DFT results

orthorhombic ordered Sr₂CuO₂Br₀.₅Cl₀.₅I (No. 38); r2SCAN meta-GGA; average distance from Br to its 5 nearest neighbors: 3.133 Å